r2SCAN+U predicts that orthorhombic TaMoO4 (#65) has a NN Ta–O separation of 1.95 Å and a NN Mo–O separation of 2.11 Å.

r²SCAN predicts that trigonal SrBiSbO6 (#163) has a NN Sb–O separation of 2.00 Å, a NN Bi–O separation of 2.11 Å and a NN Sr–O separation of 2.56 Å.

r2SCAN+rVV10 gives trigonal MgCdSe2 (#156) a NN Mg–Se separation of 2.57 Å and a NN Cd–Se separation of 2.63 Å.

r²SCAN gives tetragonal Ba5Au2O8 (#139) a NN Au–O separation of 2.04 Å and a NN Ba–O separation of 2.70 Å.

r²SCAN predicts that triclinic SrB4O6F2 (#2) has a NN B–O separation of 1.35 Å, a NN B–F separation of 1.44 Å and a NN Sr–F separation of 2.42 Å.

r²SCAN gives orthorhombic La3BO3N2 (#62) a NN B–O separation of 1.44 Å, a NN B–N separation of 1.45 Å and a NN La–O separation of 2.29 Å.

r²SCAN predicts that rhombohedral Li4SrP2 (#166) has a NN Li–P separation of 2.48 Å and a NN Sr–P separation of 3.22 Å.

r2SCAN+U predicts that Al2MoF9 (P-3m1) has a NN Al–F separation of 1.79 Å and a NN Mo–F separation of 2.05 Å.

r²SCAN gives rhombohedral YBiO3 (#161) a NN Bi–O separation of 2.22 Å and a NN Y–O separation of 2.22 Å.

r²SCAN gives Li7NbO6 (R3) a NN Li–O separation of 1.86 Å and a NN Nb–O separation of 1.98 Å.

r²SCAN gives hexagonal CoAs (#194) a NN Co–As separation of 2.39 Å.

r2SCAN+rVV10 predicts that monoclinic TaS3 (#11) has a S–S nearest-neighbor distance of 2.08 Å and a NN Ta–S separation of 2.47 Å.

r²SCAN predicts that orthorhombic Sr2CeO4 (#55) has a NN Ce–O separation of 2.19 Å and a NN Sr–O separation of 2.50 Å.

r²SCAN predicts that tetragonal BaPr2ZnO5 (#140) has a NN Zn–O separation of 1.95 Å, a NN Pr–O separation of 2.34 Å and a NN Ba–O separation of 2.90 Å.

r²SCAN predicts that rhombohedral Sr2NH (#166) has a NN Sr–N separation of 2.58 Å and a NN Sr–H separation of 2.84 Å.

r2SCAN+rVV10 predicts that CaInBr3 (Cmcm) has a NN Ca–Br separation of 2.86 Å and a NN In–Br separation of 3.19 Å.